HSE06 run on alpha-GaN, interstitial H (Hᵢ), charge 0, spin 1/2, about C3v symmetry, nucleus: Ga with 4 N at 1.95 Å, 3.97 Å from the atom with the most spin, mean of 3 alike (remark: this charge is never the stable one) finished: nuclear quadrupole coupling constant (NQCC) of gallium-69 = 1.72 MHz, η_EFG = 0.52, spin-up minus spin-down electron count in the atom's Voronoi cell = 0.002 electrons, Np↑ − Np↓ in the atom's PAW sphere = 0.001 electrons, integrated d spin density inside the atomic PAW sphere = 0.001 electrons